DFT results

compound & space group & case & functional & remark & result \\
\hline
TaSbS$_5$ & I4mm & - & MACE-MPA-0 (machine-learned potential) & without LO-TO splitting & ω$_{max}$(Γ) 443 cm-1 \\
PbSi$_3$C$_2$Ge$_2$ & Cmm2 & P = 5 GPa & PBE & - & average DOS within approximately ±0.2 eV of the Fermi level 0.282 states/eV per atom \\
Fe4Ni & Fmmm & - & LDA & - & average DOS within approximately ±0.2 eV of the Fermi level 1.097 states/eV per atom; spin polarization P close to the Fermi level 11.28 %; maximum site-projected spin moment 2.279 μB \\
InGa$_2$Al$_3$N$_6$ & Cm & - & LDA & - & V/N 11.3 Å³/atom \\
ordered In$_{0.5}$Ga$_{0.5}$AlO$_3$ & R3 & biaxially strained by -1.2% in the (0001) plane & SCAN & doubtful & hole effective mass m$_h$* harmonically averaged over directions 1.694 m₀ \\
FePtNi & P3m1 & - & WC & - & magnetic moment 1.24 μB per atom \\
ordered Ga$_{0.5}$Al$_{0.5}$As & P3m1 & biaxially strained by -2.4% in the (0001) plane & GFN1-xTB (tight binding) & - & V/N 22.0 Å³/atom \\
Ta$_2$WMo$_2$ & Fmmm & (001) plane strained biaxially by +3%, remaining dimensions unchanged & PBEsol & - & mean nearest-neighbor separation 2.739 Å; shortest W–neighbor distance in the first coordination shell 2.709 Å; d$_{max}$ from W to its first coordination shell 2.864 Å \\